Computed values

The (10-11) surface of BaFe2H6 [P6/mmm] (9.2 Å film) was studied in DFT (PBEsol), where its N(E) within ~0.2 eV of EF equals 0.237 states/eV per atom, its DOS spin polarization near EF equals -34.06 % and its max. atomic spin moment ms equals 2.366 μB.